DFT results

(Li, Ga) co-doped layered hexagonal ZnO with 25% Li and 25% Ga on the cation sites, layers held flat, stress-free, Zn24Li12Ga12O48 SQS supercell, one configuration / r2SCAN+rVV10 (remark: not checked against measurements) / energy relative to the wurtzite phase: 68.3 meV per formula unit
rock salt GaN with Be on 4.17% of the cation sites and Si on 4.17% of the cation sites, stress-free, one quasi-random Ga44Be2Si2N48 cell / PBEsol (remark: the same calculation in r2SCAN+rVV10 missed its lab check) / energy relative to the wurtzite phase: 857.0 meV per formula unit
zinc blende AlN co-doped with 12.5% B and 12.5% Gd on the cation sites, stress-free, Al36B6Gd6N48 SQS supercell, one configuration / HSE06 on r2SCAN+rVV10 geometries (remark: not checked against measurements) / energy relative to the wurtzite phase: 48.6 meV per formula unit
rock salt GaN with P on 2.08% of the anion sites, σ = 0, Ga48PN47 supercell / PBEsol (remark: the same calculation in r2SCAN+rVV10 missed its lab check) / energy relative to the wurtzite phase: 876.3 meV per formula unit
layered hexagonal (held flat) AlN with Mg on 25% of the cation sites and Hf on 25% of the cation sites, with the dopants filling adjacent basal planes in turn, σ = 0, Al24Mg12Hf12N48 supercell / PBEsol (remark: not checked against measurements) / energy relative to the wurtzite phase: -9.4 meV per formula unit
zinc blende AlN co-doped with 12.5% Sr and 12.5% Ge on the cation sites, stress-free, Al36Sr6Ge6N48 SQS supercell, one configuration / PBEsol (remark: not checked against measurements) / energy relative to the wurtzite phase: 29.8 meV per formula unit
zinc blende AlN with As on 2.08% of the anion sites, stress-free, Al48N47As cell / HSE06 on r2SCAN+rVV10 geometries (remark: not checked against measurements) / energy relative to the wurtzite phase: 48.9 meV per formula unit
zinc blende AlN with Si on 8.33% of the cation sites and C on 8.33% of the anion sites, stress-free, one quasi-random Al44Si4C4N44 cell / PBEsol (remark: not checked against measurements) / energy relative to the wurtzite phase: 32.1 meV per formula unit
rock salt-type Al0.75Sc0.25N:Zn,Zr (4.17% Zn, 4.17% Zr, relative to all cations), stress-free, Al32Sc12Zr2Zn2N48 SQS supercell, one configuration / LDA (remark: the same calculation in r2SCAN+rVV10 missed its lab check) / energy relative to the wurtzite phase: 57.1 meV per formula unit
rock salt-type AlN:Mg,Zr (25% Mg, 25% Zr, relative to all cations), stress-free, Al24Mg12Zr12N48 SQS supercell, one configuration / LDA (remark: the same calculation in r2SCAN+rVV10 missed its lab check) / energy relative to the wurtzite phase: -98.7 meV per formula unit
rock salt AlN with Ga on 16.7% of the cation sites and Gd on 16.7% of the cation sites, stress-free, one quasi-random Al32Ga8Gd8N48 cell / LDA (remark: the same calculation in r2SCAN+rVV10 missed its lab check) / energy relative to the wurtzite phase: 355.6 meV per formula unit
(Be, Ge) co-doped layered hexagonal AlN with 8.33% Be and 8.33% Ge on the cation sites, layers held flat, stress-free, Al40Be4Ge4N48 SQS supercell, one configuration / LDA (remark: not checked against measurements) / energy relative to the wurtzite phase: 224.6 meV per formula unit
zinc blende Al0.75Sc0.25N with Mg on 4.17% of the cation sites and Si on 4.17% of the cation sites, stress-free, one quasi-random Al32Sc12Si2Mg2N48 cell / HSE06 on r2SCAN+rVV10 geometries (remark: not checked against measurements) / energy relative to the wurtzite phase: 115.5 meV per formula unit
zinc blende Al0.75Sc0.25N co-doped with 4.17% Ca and 4.17% Hf on the cation sites, stress-free, Al32Sc12Hf2Ca2N48 SQS supercell, one configuration / PBEsol (remark: not checked against measurements) / energy relative to the wurtzite phase: 118.2 meV per formula unit
zinc blende ZnO with Na on 8.33% of the cation sites and compensating vacancies on 4.17% of the O sites, stress-free, one quasi-random Zn44Na4O46 cell / PBEsol (remark: not checked against measurements) / energy relative to the wurtzite phase: 17.0 meV per formula unit
zinc blende AlN co-doped with 25% Zn and 25% Ge on the cation sites, stress-free, Al24Zn12Ge12N48 SQS supercell, one configuration / r²SCAN (remark: not checked against measurements) / energy relative to the wurtzite phase: 9.7 meV per formula unit
Zn-doped zinc-blende BeO (25% of cations replaced), stress-free, Be36Zn12O48 SQS supercell, one configuration / PBEsol (remark: not checked against measurements) / energy relative to the wurtzite phase: 13.5 meV per formula unit
zinc blende Al0.75Sc0.25N co-doped with 8.33% Mg and 8.33% Zr on the cation sites, stress-free, Al28Sc12Zr4Mg4N48 SQS supercell, one configuration / LDA (remark: not checked against measurements) / energy relative to the wurtzite phase: 118.4 meV per formula unit
rock salt AlN with Li on 8.33% of the cation sites and Si on 16.7% of the cation sites, stress-free, one quasi-random Al36Si8Li4N48 cell / r2SCAN+rVV10 (remark: this method missed its lab check) / energy relative to the wurtzite phase: 348.9 meV per formula unit
zinc blende GaN co-doped with 25% Be and 25% Hf on the cation sites, stress-free, Ga24Be12Hf12N48 SQS supercell, one configuration / PBEsol (remark: not checked against measurements) / energy relative to the wurtzite phase: 67.9 meV per formula unit
layered hexagonal (held flat) GaN with Sr on 4.17% of the cation sites and Zr on 4.17% of the cation sites, stress-free, one quasi-random Ga44Sr2Zr2N48 cell / r²SCAN (remark: not checked against measurements) / energy relative to the wurtzite phase: 434.1 meV per formula unit
zinc blende GaN with Mg on 25% of the cation sites and Sn on 25% of the cation sites, stress-free, one quasi-random Ga24Mg12Sn12N48 cell / LDA (remark: not checked against measurements) / energy relative to the wurtzite phase: 16.0 meV per formula unit
rock-salt ZnS doped with 50 at.% Mg (cation basis), stress-free, Zn24Mg24S48 SQS supercell, one configuration / PBEsol (remark: the same calculation in r2SCAN+rVV10 missed its lab check) / energy relative to the wurtzite phase: 201.0 meV per formula unit
rock salt-type GaN:Li,Ti (12.5% Li, 25% Ti, relative to all cations), stress-free, Ga30Ti12Li6N48 SQS supercell, one configuration / PBEsol (remark: the same calculation in r2SCAN+rVV10 missed its lab check) / energy relative to the wurtzite phase: 328.0 meV per formula unit